| Compound | Space group | Functional | Density of states within about 0.4 eV of the Fermi level [states/eV per atom] | Highest zone-centre vibration of the computed cell [cm⁻¹] | Energy of mixing from W and Nb in the Pm-3n structure [meV/atom] |
|---|---|---|---|---|---|
| W₃Nb | Pm3̄n, No. 223 | HISS | 0.550 | 267.5 | 85.91 |